{"compound": "L12 NaPb₃", "method": "r²SCAN", "CIELAB lightness L*": 93, "a* value": 0.00, "yellowness (b*)": 3, "chroma (C*ab)": 3}
{"compound": "Sr₂RuGaN", "space_group": "P4/mmm", "method": "r²SCAN", "CIELAB lightness L*": 86, "a* value": -3, "yellowness (b*)": 3, "chroma (C*ab)": 4}
{"compound": "ZrNbSb", "space_group": "Pnma", "method": "r²SCAN", "CIELAB lightness L*": 77, "a* value": 0.00, "yellowness (b*)": 4, "chroma (C*ab)": 4}
{"compound": "La2AuAl6Ge4", "space_group": "R-3m", "method": "r²SCAN", "CIELAB lightness L*": 74, "a* value": 1, "yellowness (b*)": -1, "chroma (C*ab)": 2}
{"compound": "MnGaCr₄S₈", "space_group": "F4̄3m", "method": "r²SCAN", "CIELAB lightness L*": 61, "a* value": -3, "yellowness (b*)": -3, "chroma (C*ab)": 4}
{"compound": "Pd₆AgAu₂", "space_group": "C2/m", "method": "r²SCAN", "CIELAB lightness L*": 83, "a* value": 0.00, "yellowness (b*)": 5, "chroma (C*ab)": 5}
{"compound": "Sr₂LaCu₆", "space_group": "P6/mmm", "method": "r²SCAN", "CIELAB lightness L*": 77, "a* value": 6, "yellowness (b*)": 4, "chroma (C*ab)": 7}
{"compound": "LaYMg₂", "space_group": "Fm3̄m", "method": "r²SCAN", "CIELAB lightness L*": 79, "a* value": -1, "yellowness (b*)": 3, "chroma (C*ab)": 3}